| compound | case | theory | remark | energy to split into adsorbed clusters of 4 and 2 atoms [eV] | energy to split into adsorbed clusters of 3 and 3 atoms [eV] |
|---|---|---|---|---|---|
| cluster of 6 Pd atoms on a MoTe2 monolayer | most stable configuration found, no reaction with the surface | DFT-PBEsol | the same calculation in r2SCAN+rVV10 missed its lab check; rests on an intact structure that is metastable against reacting with the surface | 0.98 | 0.64 |